Compound & System & Method & Mo-O distance (breaking bond) [Å] & Mo-O Mayer bond order (breaking bond) & H-Cl distance (breaking bond) [Å] & H-Cl Mayer bond order (breaking bond) & Mo-Cl distance (forming bond) [Å] & Mo-Cl Mayer bond order (forming bond) \\
\hline
transition state of the gas-phase protolysis MoO2(acac)2 + HCl → MoO2(acac)Cl + Hacac & singlet path; Hacac: acetylacetone (enol), acac: acetylacetonate & ωB97X-D3(BJ) & 1.92 & 0.77 & 1.31 & 0.91 & 3.88 & 0.06 \\